cubic Nb (Im-3m), freestanding 0.47-nm-thick (110)-oriented thin film, [001] transport, 2 ML slab, 300 K by RPBE on rescaled r2SCAN geometries (remark: not checked against measurements) → ballistic conductance per width G/W at -0.2 eV relative to the Fermi level 12.5 G₀/nm, ballistic conductance per width G/W at -0.1 eV relative to the Fermi level 12.8 G₀/nm, ballistic conductance per width G/W at +0.1 eV relative to the Fermi level 11.5 G₀/nm, ballistic conductance per width G/W at +0.2 eV relative to the Fermi level 10.8 G₀/nm
Cu (Fm-3m), free-standing 0.83 nm thick (111) film, 4 atomic layers, 300 K, current along [10-1] by PBEsol on rescaled r2SCAN geometries (remark: not checked against measurements) → width-normalized ballistic conductance 13.2 G₀/nm, ballistic conductance per unit area 1.24 ×10¹⁵ S/m², ballistic conductance per area normalized to the bulk value 1.05, electrical conductivity normalized to the bulk value for the same constant relaxation time 0.985
TiSi (Pnma), free-standing 0.5 nm thick (001) film, 8 atomic layers, both faces Si/Ti-terminated and cut 1.13 Å above the next Si/Ti layer, 300 K, current along [010] by DFT (r2SCAN) (remark: not checked against measurements) → width-normalized ballistic conductance 4.78 G₀/nm, ballistic conductance per unit area 0.742 ×10¹⁵ S/m², ballistic conductance per area normalized to the bulk value 2.95, electrical conductivity normalized to the bulk value for the same constant relaxation time 2.77
orthorhombic TiSi2 (Fddd), freestanding 1.98-nm-thick (111)-oriented thin film, slab of 32 atomic planes at 300 K, two silicon-terminated surfaces, each cut 0.28 Å above the next silicon plane, current flow parallel to [1-10], indexed with a shortest and c longest by DFT (r2SCAN) (remark: not checked against measurements; partly reconstructed from the ideal cut) → width-normalized ballistic conductance 11.2 G₀/nm, ballistic conductance per unit area 0.439 ×10¹⁵ S/m², ballistic conductance per area normalized to the bulk value 0.706, electrical conductivity normalized to the bulk value for the same constant relaxation time 0.381
Ta (Im-3m), free-standing 0.48 nm thick (111) film, 5 atomic layers, 300 K, current along [10-1] by DFT (r2SCAN) (remark: not checked against measurements; magnetic here, unlike the bulk, perhaps spuriously; functionals differ widely on its moments) → width-normalized ballistic conductance 3.76 G₀/nm, ballistic conductance per unit area 0.610 ×10¹⁵ S/m², ballistic conductance per area normalized to the bulk value 0.359, electrical conductivity normalized to the bulk value for the same constant relaxation time 0.208, ballistic conductance fraction max(G↑, G↓)/(G↑ + G↓) 50 %
NbAs (I41md), free-standing 0.59 nm thick (001) film, 4 atomic layers, unlike faces with the top one Nb-terminated, with 8.3 F atoms/nm² adsorbed in an ordered layer on the top face, 300 K, current along the less conductive in-plane <100> axis by PBEsol on rescaled r2SCAN geometries (remark: not checked against measurements; functionals differ widely on its moments) → ballistic conductance per width G/W at -0.2 eV relative to the Fermi level 2.58 G₀/nm, ballistic conductance per width G/W at -0.1 eV relative to the Fermi level 2.06 G₀/nm, ballistic conductance per width G/W at +0.1 eV relative to the Fermi level 2.53 G₀/nm, ballistic conductance per width G/W at +0.2 eV relative to the Fermi level 2.39 G₀/nm
cubic RhAl (Pm-3m), freestanding 0.84-nm-thick (110)-oriented thin film, [001] transport, 4 ML slab, 300 K by PBEsol + non-self-consistent spin-orbit coupling on rescaled r2SCAN geometries (remark: not checked against measurements) → width-normalized ballistic conductance 8.03 G₀/nm, ballistic conductance per unit area 0.740 ×10¹⁵ S/m², ballistic conductance per area normalized to the bulk value 1.55, electrical conductivity normalized to the bulk value for the same constant relaxation time 1.20
cubic Ir (Fm-3m), freestanding 1.78-nm-thick (111)-oriented thin film, 8 atomic layers thick, top surface covered by an ordered oxygen overlayer at 7.8 atoms nm⁻², T = 300 K, current ∥ [1-21] by PBEsol + non-self-consistent spin-orbit coupling on rescaled r2SCAN geometries (remark: not checked against measurements) → width-normalized ballistic conductance 31.2 G₀/nm, ballistic conductance per unit area 1.37 ×10¹⁵ S/m², ballistic conductance per area normalized to the bulk value 0.711, electrical conductivity normalized to the bulk value for the same constant relaxation time 0.520, ballistic conductance ratio G/G_clean (same crystallographic direction) 0.859
Rh (Fm-3m), free-standing 1.14 nm thick (100) film, 6 atomic layers, with 6.9 O atoms/nm² adsorbed in an ordered layer on the top face, 300 K, current along [011] by DFT (r2SCAN) (remark: not checked against measurements) → width-normalized ballistic conductance 18.9 G₀/nm, ballistic conductance per unit area 1.28 ×10¹⁵ S/m², ballistic conductance per area normalized to the bulk value 0.555, electrical conductivity normalized to the bulk value for the same constant relaxation time 0.353, ballistic conductance ratio G/G_clean (same crystallographic direction) 0.696
cubic CoSi2 (Fm-3m), freestanding 0.75-nm-thick (110)-oriented thin film, 4 atomic layers thick, top surface covered by an ordered chlorine overlayer at 5 atoms nm⁻², T = 300 K, current ∥ [1-10] by RPBE on rescaled r2SCAN geometries (remark: not checked against measurements) → width-normalized ballistic conductance 4.78 G₀/nm, ballistic conductance per unit area 0.487 ×10¹⁵ S/m², ballistic conductance per area normalized to the bulk value 0.622, electrical conductivity normalized to the bulk value for the same constant relaxation time 0.342, ballistic conductance ratio G/G_clean (same crystallographic direction) 0.667
RuAl (Pm-3m), free-standing 1.9 nm thick (110) film, 9 atomic layers, with 7.9 O atoms/nm² adsorbed in an ordered layer on the top face, 300 K, current along [001] by RPBE on rescaled r2SCAN geometries (remark: not checked against measurements; functionals differ widely on its moments) → ballistic conductance per width G/W at -0.2 eV relative to the Fermi level 28.8 G₀/nm, ballistic conductance per width G/W at -0.1 eV relative to the Fermi level 27.4 G₀/nm, ballistic conductance per width G/W at +0.1 eV relative to the Fermi level 27.1 G₀/nm, ballistic conductance per width G/W at +0.2 eV relative to the Fermi level 23.8 G₀/nm
NiAl (Pm-3m), free-standing 1.29 nm thick (100) film, 9 atomic layers, both faces Al-terminated, with 6.1 F atoms/nm² adsorbed in an ordered layer on the top face, 300 K, current along [011] by DFT (r2SCAN) (remark: not checked against measurements) → width-normalized ballistic conductance 16.1 G₀/nm, ballistic conductance per unit area 0.968 ×10¹⁵ S/m², ballistic conductance per area normalized to the bulk value 0.941, electrical conductivity normalized to the bulk value for the same constant relaxation time 0.855, ballistic conductance ratio G/G_clean (same crystallographic direction) 1.02
cubic Au (Fm-3m), freestanding 3.1-nm-thick (100)-oriented thin film, [011] transport, 15 ML slab, 300 K by PBEsol on rescaled r2SCAN geometries (remark: not checked against measurements) → width-normalized ballistic conductance 34.6 G₀/nm, ballistic conductance per unit area 0.877 ×10¹⁵ S/m², ballistic conductance per area normalized to the bulk value 0.955, electrical conductivity normalized to the bulk value for the same constant relaxation time 0.912
cubic CoAl (Pm-3m), freestanding 0.8-nm-thick (110)-oriented thin film, 4 atomic layers thick, top surface covered by an ordered oxygen overlayer at 8.9 atoms nm⁻², T = 300 K, current ∥ [001] by RPBE on rescaled PBEsol geometries (remark: not checked against measurements) → width-normalized ballistic conductance 10.1 G₀/nm, ballistic conductance per unit area 0.961 ×10¹⁵ S/m², ballistic conductance per area normalized to the bulk value 2.06, electrical conductivity normalized to the bulk value for the same constant relaxation time 1.40, ballistic conductance ratio G/G_clean (same crystallographic direction) 1.09
orthorhombic NiSi (Pnma), freestanding 1.34-nm-thick (010)-oriented thin film, [100] transport, 8 ML slab, 300 K by DFT (r2SCAN) (remark: not checked against measurements) → width-normalized ballistic conductance 10.3 G₀/nm, ballistic conductance per unit area 0.598 ×10¹⁵ S/m², ballistic conductance per area normalized to the bulk value 0.924, electrical conductivity normalized to the bulk value for the same constant relaxation time 0.656
hexagonal MoP (P-6m2), freestanding 1.11-nm-thick (0001)-oriented thin film, 7-atomic-layer slab, Mo termination on both surfaces, 300 K, current ∥ [1-100] by PBEsol + non-self-consistent spin-orbit coupling on rescaled r2SCAN geometries (remark: not checked against measurements) → width-normalized ballistic conductance 9.78 G₀/nm, ballistic conductance per unit area 0.686 ×10¹⁵ S/m², ballistic conductance per area normalized to the bulk value 1.11, electrical conductivity normalized to the bulk value for the same constant relaxation time 0.536